Calculated properties

Calculations on (100) cleavage through a layer of substitutional As on Cu sites in Cu (space group Fm-3m) (3.92 As atoms/nm² (1 per 4 primitive surface cells), charge-neutral supercell, cleaved between atomic layers 1.79 Å apart) with r2SCAN+rVV10 on r2SCAN geometries (remark: not checked against measurements) yield a rigid ΔW_sep per As atom (doped minus pure crystal) of -1.14 eV, a σ_max of the rigid traction–separation curve (estimated at the r²SCAN peak position) of 20.4 GPa and a peak traction change Δσ_max/σ_max,0 relative to the pure crystal (estimated at the r²SCAN peak opening) of -19.1 %.